DFT results

* C solute at the Σ19 (116)/[11̄0] symmetrical tilt grain boundary of bcc Mo, A = 0.61 nm² per solute: RPBE (remark: only its sign in r2SCAN was checked against measurements) Rice-Wang change in work of separation per solute atom, solute left in its as-cleaved position (negative if embrittling) 0.05 eV